Calculated properties

Cu2O(100) slab with 5.6 bridge-bonded OH per nm² (native Cu oxide model), reaction [C6H6N]* + Hf(NMe2)4 → NMe2* + [C6H6N]Hf(NMe2)3 (Hf(NMe2)4 = tetrakis(dimethylamido)hafnium) at a full inhibitor layer of aniline (bound by aniline + OH* → C6H6N* + H2O; 4.2 per nm²), 1.43 nm² cell, gas at 10 Pa | transition-state theory on optB88-vdW//r2SCAN+rVV10 (remark: not checked against measurements; a surface atom is drawn up, over an unknown barrier; an inhibitor lifts off the surface, over an unknown barrier; from a constrained structure, not a true saddle; the final products' energy is unknown; with estimated vibrations) | common logarithm of the net per-site reaction rate in s⁻¹ at 150 °C, competition from other reactions ignored -41.4 | common logarithm of the net per-site reaction rate in s⁻¹ at 250 °C, competition from other reactions ignored -34.5 | common logarithm of the net per-site reaction rate in s⁻¹ at 350 °C, competition from other reactions ignored -29.8